First-principles data

r2SCAN gives an O atom (bonded to 4 In; 3.17 Å from the defect) at interstitial H (charge +1; as a hydroxyl; nearest metals In at 2.7 Å, In at 2.8 Å, Zn at 2.9 Å, In at 3.2 Å and In at 3.6 Å) in low-density amorphous InGaZnO4 (4.75 g/cm³) (remark: not checked against measurements; a learned potential made the glass; includes a lasting rearrangement of the glass; without the cell's charged background, about 0.2 eV higher per unit of positive charge; with the core hole its sign may differ) an initial-state contribution to the O 1s binding energy shift from the average over O atoms in the defect-free film of 0.47 eV and an initial-state oxygen 1s core-electron binding energy minus that of the same atom without the defect of 0.36 eV.